Within r2SCAN+rVV10, rhombohedral Bi<sub>6</sub>AuPd<sub>3</sub>Sb<sub>2</sub> (space group No. 148) is found to have an electronic DOS at the Fermi energy of 0.39 per eV per atom.

Within r2SCAN+rVV10, tetragonal Tl<sub>5</sub>Te<sub>2</sub>Cl (space group No. 140) is found to have a slope of E<sub>g</sub> versus pressure of -179 meV/GPa, a calculated derivative of the band gap with respect to ln V of 4.67 eV, a calculated a<sub>V</sub> (lowest direct gap) of 4.67 eV and a bulk modulus of elasticity of 26.1 GPa.

Within r2SCAN+rVV10, triclinic C<sub>17</sub>H<sub>26</sub>N<sub>2</sub>O<sub>9</sub> (space group No. 1) is found to have an effective electron mass at 4° to the b* axis of 8.8 m₀, an electron effective mass m<sub>e</sub>* at 6° from the (001) normal of 14 m₀ and an electron m* (∥ a) of 38 m₀.

Within r²SCAN, tetragonal Au<sub>3</sub>AgCa<sub>4</sub> (space group No. 139) is found to have a real part of the dielectric function at 633 nm of -3.2 and an imaginary part of the dielectric constant at a wavelength of 633 nm of 7.3.

Within r2SCAN+rVV10, orthorhombic Mn<sub>3</sub>Fr<sub>2</sub>S<sub>4</sub> (space group No. 72) is found to have a separation of the two highest valence bands in the VBM spin channel of 0.02 eV.

rhombohedral Al<sub>2</sub>CuPt<sub>4</sub>Mg (space group No. 166) was studied in r²SCAN, where its mean atomic volume equals 14.3 Å3/atom.

NaZnAsO4 (space group P63) was studied in r²SCAN, where its bulk modulus B equals 43 GPa.

Y2Ni6Ga (space group C2/m) was studied in r²SCAN, where its unscreened Drude ħω_p equals 2.98 eV, its lowest principal unscreened plasma frequency equals 2.62 eV, its energy of the lowest-lying plasmon equals 13.25 eV, its plasmonic quality factor −ε<sub>1</sub>/ε<sub>2</sub> at 633 nm equals 0.23, its solar absorptance of an opaque sample equals 39 % and its visible transmittance T<sub>vis</sub> at a film thickness of 10 nm equals 26 %.

orthorhombic AlFeF<sub>5</sub> (space group No. 71) was studied in r2SCAN+U, where its DOS effective mass m<sub>d</sub>* of the conduction band equals 45 m₀, its CB effective density of states at 300 K equals 7.6e+21 cm^-3, its gap to the next-higher conduction band in the same spin channel equals 0.21 eV, its m<sub>dh</sub>* equals 35 m₀, its effective density of states in the valence band at 300 K equals 5.3e+21 cm^-3 and its separation of the two highest valence bands in the VBM spin channel equals 1.90 eV.

Within r2SCAN+rVV10, hexagonal ordered Rb<sub>0.5</sub>K<sub>0.5</sub>Te (space group No. 189) is found to have a bulk-to-shear modulus ratio of 2.14, a longitudinal wave velocity of 2.61 km/s, a transverse elastic wave velocity v<sub>t</sub> of 1.40 km/s, a mean sound speed of 1.56 km/s, a θ<sub>Debye</sub> of 131 K and a minimum lattice contribution to the thermal conductivity of 0.24 W/m-K.

Within r²SCAN, BaIrF6 (space group R-3) is found to have a mean Bader atomic volume of barium of 26.0 Å³, a mean Bader atomic volume of iridium of 12.2 Å³ and a mean Bader atomic volume of fluorine of 15.4 Å³.

Within r2SCAN+rVV10, monoclinic La<sub>4</sub>SbP<sub>2</sub>Se (space group No. 10) is found to have a La 5d orbital occupancy per atom of 2.0, a La 4f orbital occupancy per atom of 0.2, a lanthanum 4f band centre (filled states only, Fermi level at zero) of -2.11 eV, a Sb 5s orbital occupancy per atom of 1.5, an antimony 5s band centre (filled states only, Fermi level at zero) of -8.91 eV and a Sb 5p orbital occupancy per atom of 3.7.

YFe2C2 (space group Fddd) was studied in r²SCAN, where its abs. cross section per particle volume (small sphere in water, 400–700 nm) equals 16 μm²/μm³ and its abs. cross section per particle volume (small sphere in water, 700–1350 nm) equals 4.8 μm²/μm³.

Within r2SCAN+rVV10 shifted to the HSE06 gap, monoclinic C<sub>10</sub>H<sub>11</sub>NO<sub>2</sub> (space group No. 4) is found to have an E<sub>onset</sub> (direct absorption, α = 1/μm) of 4.56 eV, a calculated onset energy in excess of the band gap E<sub>g</sub> of 0.07 eV, an E<sub>onset</sub> (direct absorption, α = 10/μm) of 4.56 eV, an optical absorption coefficient for vertical transitions at a wavelength of 589 nm of 0.00 per μm and a theoretical maximum power conversion efficiency of a 0.5 μm thick solar cell from direct absorption of 0.0 %.

Within r²SCAN, rhombohedral BiGaAu<sub>2</sub> (space group No. 166) is found to have a reflectivity at 450 nm of 72 %, a reflectivity at 550 nm of 72 %, a reflectivity at 633 nm of 79 % and a reflectivity at 650 nm of 79 %.

Within r²SCAN, cubic Zn<sub>3</sub>RhBa (space group No. 221) is found to have an orbital-resolved DOS at E<sub>F</sub> for Ba 5d (eV⁻¹ per Ba atom) of 0.92, an orbital-resolved DOS at E<sub>F</sub> for Rh 4d (eV⁻¹ per Rh atom) of 0.25 and an orbital-resolved DOS at E<sub>F</sub> for Zn 3d (eV⁻¹ per Zn atom) of 0.009.

rhombohedral ordered Hf<sub>0.25</sub>Zr<sub>0.75</sub>Co<sub>2</sub> (space group No. 160) was studied in r²SCAN, where its modulus of rigidity (G) equals 80.6 GPa, its Young's modulus equals 209 GPa, its Poisson's ratio equals 0.30, its crystal density equals 9.21 g/cm^3, its bulk modulus of elasticity equals 170 GPa and its A^U equals 0.16.

Within r²SCAN, hexagonal Ga<sub>2</sub>Pt<sub>4</sub>ScY (space group No. 187) is found to have a density of states at the Fermi level with spin-orbit coupling of 0.51 per eV per atom.

triclinic V<sub>4</sub>O<sub>7</sub>F<sub>5</sub> (space group No. 1) was studied in r2SCAN+U, where its mean Bader atomic volume of vanadium equals 6.6 Å³, its mean Bader atomic volume of oxygen equals 14.7 Å³ and its mean Bader atomic volume of fluorine equals 13.5 Å³.

orthorhombic CdPuNa<sub>2</sub>Sb<sub>2</sub> (space group No. 26) was studied in r2SCAN+rVV10, where its total magnetic moment per atom equals 0.99 μB/atom.

triclinic GdKFr<sub>2</sub>F<sub>6</sub> (space group No. 2) was studied in r²SCAN, where its K 3p orbital occupancy per atom equals 6.0, its mean energy of the filled potassium 3p states measured from the valence band edge equals -9.68 eV, its Gd 5d orbital occupancy per atom equals 1.0, its mean energy of the filled gadolinium 5d states measured from the valence band edge equals -2.08 eV, its Gd 4f orbital occupancy per atom equals 7.1 and its mean energy of the filled gadolinium 4f states measured from the valence band edge equals -0.64 eV.

TcI3Cl (space group C2/m) was studied in r2SCAN+rVV10, where its Tc 4d orbital occupancy per atom equals 5.6, its mean energy of the filled technetium 4d states measured from the valence band edge equals -3.06 eV, its I 5p orbital occupancy per atom equals 5.1, its mean energy of the filled iodine 5p states measured from the valence band edge equals -2.27 eV, its Cl 3p orbital occupancy per atom equals 5.4 and its mean energy of the filled chlorine 3p states measured from the valence band edge equals -2.64 eV.

tetragonal Bi<sub>2</sub>Eu<sub>2</sub>Ba<sub>2</sub>O (space group No. 139) was studied in HSE06, where its calculated smallest direct gap equals 0.33 eV.

Within r²SCAN, orthorhombic RuLi<sub>2</sub>TeO<sub>6</sub> (space group No. 34) is found to have a VBM offset between the two spin channels of 0.55 eV and a width of the fully spin-polarized energy window above the CBM of 1.42 eV.